Simulation summary

Task: estimate the PBE0-D3(BJ)//ωB97X-D3(BJ) result for the post-reaction complex of the ligand exchange WO(CH3)3F + Al(CH3)3 → WO(CH3)4 + Al(CH3)2F in the gas phase (multiplicity: singlet) (remark: not checked against measurements).
Answer: H_rel (298 K, separated reactants as zero) -123.1 kJ mol⁻¹

Task: estimate the PW6B95-D3(BJ)//ωB97X-D3(BJ) result for the reactant complex of the gas-phase insertion Ni(tmeda)Cl2 + SiF2 → Ni(SiClF2)(tmeda)Cl (triplet; tmeda: tetramethylethylenediamine) (remark: not checked against measurements).
Answer: H_rel (298 K, separated reactants as zero) -94.4 kJ mol⁻¹

Task: estimate the PW6B95-D3(BJ)//ωB97X-D3(BJ) result for the reactant complex of the gas-phase oxidative addition Ir(Me-amd)(CO) + CH3CH2I → Ir(Me-amd)(C2H5)I(CO) (singlet; Me-amd: N,N'-dimethylacetamidinate) (remark: not checked against measurements).
Answer: H_rel (298 K, separated reactants as zero) -134.8 kJ mol⁻¹

Task: estimate the PW6B95-D3(BJ)//ωB97X-D3(BJ) result for the reactant complex of the gas-phase abstraction Rh(Me-amd)(CO)2 + Cl → Rh(CH3NC(CH3)NCH2)(CO)2 + HCl (doublet; Me-amd: N,N'-dimethylacetamidinate) (remark: not checked against measurements).
Answer: H_rel (298 K, separated reactants as zero) -176.9 kJ mol⁻¹

Task: estimate the ωB97M-V//ωB97X-D3(BJ) result for the post-reaction complex of the ligand exchange Ta(CH3O)5 + SiH2Cl2 → Ta(CH3O)4Cl + SiH2ClOCH3 in the gas phase (multiplicity: singlet) (remark: not checked against measurements).
Answer: H_rel (298 K, separated reactants as zero) -125.6 kJ mol⁻¹

Q: What does ωB97M-V//ωB97X-D3(BJ) give for an intermediate of the gas-phase ligand exchange Pt(CH2CHCH2)2 + Si2H6 → PtH(CH2CHCH2) + CH2CHCH2SiH2SiH3 (singlet, whose only reacting bonds are the old Pt-C and the new Pt-H) (remark: not checked against measurements)?
A: The H_rel (298 K, separated reactants as zero) is -18.7 kJ mol⁻¹.

Task: estimate the PBE0-D3(BJ)//ωB97X-D3(BJ) result for the reactant complex of the gas-phase insertion MoHCp(CO)3 + SiCl2 → Mo(SiHCl2)Cp(CO)3 (multiplicity: singlet) (remark: not checked against measurements).
Answer: H_rel (298 K, separated reactants as zero) -49.6 kJ mol⁻¹

Task: estimate the PBE0-D3(BJ)//ωB97X-D3(BJ) result for the Ti(CH3O)3F···CH3OH precursor complex on the gas-phase protolysis pathway to Ti(CH3O)4 + HF (multiplicity: singlet) (remark: not checked against measurements).
Answer: H_rel (298 K, separated reactants as zero) -34.2 kJ mol⁻¹